First-principles data

- Ga2PN in #123: r2SCAN+rVV10 volume 13 Å³/atom
- SrLa2SnO6 in #148, uniaxial [11-20] strain of -3%: DFT-PBEsol static dielectric constant 20